Within HSE06, rhombohedral LiFeZr2O6 (R3) is found to have a density of 4.944 g/cm³, a mean distance to the nearest neighbour of 2.023 Å, a lattice constant a of 5.335 Å, a lattice constant c of 13.95 Å and a mean distance from Zr to its 6 nearest neighbours of 2.103 Å.
rhombohedral CaLu2SnO6 (R3) was studied in r²SCAN, where its density equals 7.457 g/cm³, its mean distance to the nearest neighbour equals 2.126 Å, its lattice constant a equals 5.601 Å, its lattice constant c equals 14.87 Å and its mean distance from the Lu site to its 6 nearest neighbours equals 2.244 Å.